Calculated properties

When trigonal In4 S1 Se3 (P3m1, no. 156) is calculated with r²SCAN+D4, the reciprocal of the direction-averaged inverse hole effective mass is 0.268 mₑ.